Computed values

compound & space group & method & bulk modulus K [GPa] \\
\hline
manganese iron boride MnFeB & No. 12 & r2SCAN meta-GGA & 181 \\
β-AsLiSe2 & - & r²SCAN+rVV10 & 25 \\
ordered Hf2In0.5Ga0.5C & No. 187 & DFT (PBEsol) & 145 \\
BaSe2 & C2/c & r²SCAN+rVV10 & 35 \\